DFT results

alpha-quartz GeO2 in No. 152, N–N complex (N_O–N_O), charge -1, spin 1/2, about C1 symmetry, nucleus: Ge with 1 N at 1.75 Å and 3 O at 1.77 to 1.79 Å, 4.39 Å from the atom with the most spin
functional: DD-PBE0 on HSE06 geometries
remark: this charge is never the stable one
⁷³Ge quadrupolar coupling constant: 61.5 MHz
net spin within the atom's Voronoi cell: 0.008 electrons

N_O near the a-Al2O3/a-InGaZnO4 interface, at a depth of 0.4 Å in amorphous Al2O3 from interface 2, with 2 Al and 2 In nearest neighbors
functional: HISS
remark: one site in one model; includes a wider rearrangement of the stack; the same calculation in HSE06 missed its lab check
ε(+2/-1) − E_VBM, a-InGaZnO4: 2.59 eV

ScN in Fm-3m, in shear on (110) along [1-10], other stresses relaxed
functional: RPBE
remark: past the first instability in r2SCAN
Cauchy shear stress τ under 7% shear deformation: 8.38 GPa
Cauchy shear stress τ under 10.5% shear deformation: 11.9 GPa
Cauchy shear stress τ under 14% shear deformation: 14.5 GPa
Cauchy shear stress τ under 17.5% shear deformation: 16.6 GPa
Cauchy shear stress τ under 21% shear deformation: 17.7 GPa
Cauchy shear stress τ under 24.5% shear deformation: 18.4 GPa

anatase TiO2 with 2 Y for Ti and 1 W for Ti in 16 formula units, lowest arrangement found, stress-free, space group P1
functional: DFT (PBEsol)
remark: not checked against measurements
lowest non-acoustic phonon frequency at the gamma point (48-atom cell, LO-TO splitting omitted): 56 cm-1
highest zone-centre optical phonon frequency in the 48-atom cell without LO-TO splitting: 936 cm-1

rutile SnO2, C at the O position (C_O), total magnetization (μB): 0 for q = 0, 1 for q = -1
functional: r²SCAN + one-dimensional multiphonon theory with HSE06 coupling
remark: one charge is never the lowest (negative U); a lower electronic state was found; other routes probably dominate; such values missed their lab check badly, and real capture can be far faster
direct multiphonon electron capture cross-section at 300 K, charge state 0: 1.7e-19 cm²
hole trapping cross-section at 300 K, direct multiphonon mechanism, trap charge -1 before capture: 1.4e-14 cm²

surface-hydroxylated (0001) α-Al2O3 (areal density of bridging OH = 15.3 nm⁻²), Al atom (in C4H10AlO3; bonded to 2 C and O, and to 2 O of the surface) of the adsorbed product of the step O-AlEt2* + O3 → O-AlEt(CH2CH2-OOOH)* (earlier: AlEt3 monomer binds at O-H and loses Et as C2H6), adsorbed at an areal density of 0.73/nm²
functional: HSE06 ΔSCF on r²SCAN+rVV10 geometries
remark: not checked against measurements; the product may have lower forms
shift in Al 2p3/2 binding energy from that of Al bonded to 3 C in triethylaluminium vapour: -1.72 eV

short-circuited capacitor of tetragonal P4mm KNbO3(001) with Ni-terminated NiAl(001) electrodes, 16 cation planes thick, ending in NbO2 below and KO above, CsCl-type NiAl strained to fit the film, abrupt single-domain model, polarized toward the top interface, at the interface that the polarization points away from
functional: r²SCAN+rVV10
remark: not checked against measurements
number of contacts from film O to electrode Ni, normalized by interface area: 12.7 per nm²
minimum O(film)–Ni(electrode) interatomic distance d_min: 1.92 Å
mean contact distance between the film's oxygen and the electrode's nickel atoms: 1.92 Å
number of contacts from film Nb to electrode Ni, normalized by interface area: 25.4 per nm²
minimum Nb(film)–Ni(electrode) interatomic distance d_min: 2.83 Å
mean contact distance between the film's niobium and the electrode's nickel atoms: 2.84 Å

chd adsorbed on Ru(0001) precovered with 1.9 (MeCp) per nm², 1.59 nm² cell, chd: 1,3-cyclohexadiene
functional: rev-vdW-DF2
net QTAIM charge on the adsorbate: -0.44 e
work function change upon adsorption, ΔΦ: -0.30 eV
wavenumber of the stiffest harmonic adsorbate mode: 3044 cm-1